DFT results

| Compound | Space group | System | Theory | Remark | Result | experiment |
|---|---|---|---|---|---|---|
| SrCuO2 | Cmmm | - | N12 | - | formation enthalpy -1.6 eV atom⁻¹ | - |
| Co2AgAl3 | P3m1 | - | EAM (force field) | - | bulk modulus 97 GPa | - |
| BaPdO3 | P63/mmc | - | WC | doubtful: the cell is unstable against strain in DFT | C11 147.9 GPa; C12 54.75 GPa; C13 34.12 GPa; C33 206.0 GPa; C44 -15.61 GPa | - |
| BP | P63/mmc | +1.5% (0001) biaxial strain, out-of-plane dimension fixed | DFT-r2SCAN | - | directionally averaged hole effective mass (harmonic mean) 0.392 m₀ | - |
| ZnIn3AsTe4 | P1 | - | DFT-PBEsol | - | volume 32 Å3/atom | - |
| PdS2O5 | C2/c | +1.2% (010) biaxial strain | r2SCANh | - | theoretical smallest valence-to-conduction band gap at the same k-point 2.006 eV | - |
| SrO2 | I4/mmm | +2% strain along the [100] axis, no transverse cell relaxation | DFT-HSE06 | - | mean nearest-neighbour distance 1.849 angstrom; shortest Sr–neighbor distance in the first coordination shell 2.613 angstrom; longest Sr bond length in the first coordination shell 2.632 angstrom | - |
| Cd2Zn3Te5 | I-4m2 | - | r2SCANh | - | theoretical smallest valence-to-conduction band gap at the same k-point 1.942 eV | Cd0.4Zn0.6Te (alloy, zincblende, F-43m): optical gap 1.7 eV (film, direct, thermally evaporated, annealed at 400 C in Ar, UV-VIS-NIR spectroscopy) |
| TlFeF6 | R-3 | - | MS0 | - | formation enthalpy -2.0 eV atom⁻¹ | - |
| LaRu3Ni2 | P6/mmm | - | DFT-r2SCAN | - | density 9.697 g/cm^3; mean nearest-neighbour distance 2.632 angstrom; cell length a 5.145 angstrom; unit cell dimension c 4.180 angstrom; mean Ru-site bond distance (CN = 8) 2.568 angstrom | - |
| Mo17O47 | P2/m | - | DFT-PBEsol | doubtful | formation enthalpy -2.0 eV atom⁻¹ | - |
| Ca2SnN2 | C2/m | - | PET-OMat-S (machine-learned potential) | - | bulk modulus 68 GPa | - |